Relaxed structures from a DFT study of a free-standing 1.78 nm thick (110) film of ZrN (Fm-3m); 11 atomic layers

They can include metastable forms, forms that only their symmetry keeps from distorting, and reference structures, such as a clean host or a free molecule. Many lattices were held, and may come from another functional.

A film (11 N and 11 Zr atoms), relaxed in PBEsol:
22
Lattice="3.2402 0 0 0 4.5823 0 0 0 31.2" pbc="T T F"
Zr 0 0 7.733
N 0 2.291 7.661
N 1.62 0 9.149
Zr 1.62 2.291 9.099
Zr 0 0 10.78
N 0 2.291 10.805
N 1.62 0 12.388
Zr 1.62 2.291 12.409
Zr 0 0 13.997
N 0 2.291 13.993
N 1.62 0 15.6
Zr 1.62 2.291 15.6
Zr 0 0 17.203
N 0 2.291 17.207
N 1.62 0 18.812
Zr 1.62 2.291 18.791
Zr 0 0 20.42
N 0 2.291 20.395
N 1.62 0 22.051
Zr 1.62 2.291 22.101
Zr 0 0 23.467
N 0 2.291 23.539

A film (11 N and 11 Zr atoms), relaxed in r2SCAN:
22
Lattice="3.2402 0 0 0 4.5823 0 0 0 31.2" pbc="T T F"
Zr 0 0 7.62
N 0 2.291 7.583
Zr 1.62 2.291 9.018
N 1.62 0 9.07
Zr 0 0 10.712
N 0 2.291 10.75
N 1.62 0 12.349
Zr 1.62 2.291 12.37
Zr 0 0 13.989
N 0 2.291 13.968
N 1.62 0 15.6
Zr 1.62 2.291 15.6
Zr 0 0 17.211
N 0 2.291 17.232
Zr 1.62 2.291 18.83
N 1.62 0 18.851
Zr 0 0 20.488
N 0 2.291 20.45
N 1.62 0 22.13
Zr 1.62 2.291 22.182
Zr 0 0 23.58
N 0 2.291 23.617

A film (11 N and 11 Zr atoms, net moment 1.3 μB), relaxed in r2SCAN:
22
Lattice="3.2402 0 0 0 4.5823 0 0 0 31.2" pbc="T T F"
Zr 0 0 7.55
N 0 2.291 7.631
Zr 1.62 2.291 9.026
N 1.62 0 9.061
Zr 0 0 10.714
N 0 2.291 10.749
N 1.62 0 12.358
Zr 1.62 2.291 12.364
Zr 0 0 13.993
N 0 2.291 13.965
N 1.62 0 15.6
Zr 1.62 2.291 15.6
Zr 0 0 17.207
N 0 2.291 17.235
N 1.62 0 18.842
Zr 1.62 2.291 18.836
Zr 0 0 20.486
N 0 2.291 20.451
N 1.62 0 22.139
Zr 1.62 2.291 22.174
Zr 0 0 23.65
N 0 2.291 23.569
